Simulation summary

bare amorphous Al2O3, etch step COF2(g) → COF (on 1 Al and 1 O) + F (on 1 Al), with the surface's O-Al parted (COF2 breaking its C-F bond), 1.11 nm² cell
functional: r²SCAN+rVV10
remark: one patch of a glass that a learned potential made; the saddle covers only a later part of the step; charges from the smooth valence density
Bader charge of the reacting O atom at the transition state: -1.38 e
Bader charge of the reacting Al atom at the transition state: 2.53 e
Bader charge of the reacting C atom at the transition state: 2.36 e
Bader charge of the reacting F atom at the transition state: -0.72 e